DFT (PBE) run on HfW3Mo2N6 (space group C2/m), -2.4% biaxial strain in the (001) plane finished: volume = 10.1 Å3/atom
DFT (PBEsol) run on Zr2Rh4AlPb (space group R-3m) finished: volume = 16.5 Å3/atom
MACE-MPA-0 (machine-learned potential) run on Hf3Nb5N8 (space group Fmm2), +3% biaxial strain in the (001) plane finished: volume = 11.5 Å3/atom
GFN1-xTB (tight binding) run on SnGe6Pb (space group Pm) finished: volume = 27.2 Å3/atom
Stillinger-Weber (force field) run on Cd2Zn6S6TeSe (space group Pm), +2% biaxial strain in the (100) plane finished: volume = 23.1 Å3/atom
PET-OMat-S (machine-learned potential) run on GeSi2N4 (space group P21/m), -3% biaxial strain in the (001) plane finished: volume = 10.8 Å3/atom
PET-OMat-S (machine-learned potential) run on Ag3NiAl4 (space group R3) finished: volume = 15.7 Å3/atom
DFT-LDA run on As3Se2S (space group P-3m1) finished: volume = 20.5 Å3/atom
CHGNet 0.3.0 (machine-learned potential) run on ScZr2C3 (space group I4/mmm), +1.5% biaxial strain in the (110) plane finished: volume = 13.3 Å3/atom
SevenNet-0 (machine-learned potential) run on BaSrHfZrO6 (space group F-43m) finished: volume = 14.8 Å3/atom
DFT (PBE) run on Li2AgNbO4 (space group P-6m2), at 8 GPa finished: volume = 12.0 Å3/atom
DFT-LDA run on Cs2Te3 (space group Cmc21) finished: volume = 40.0 Å3/atom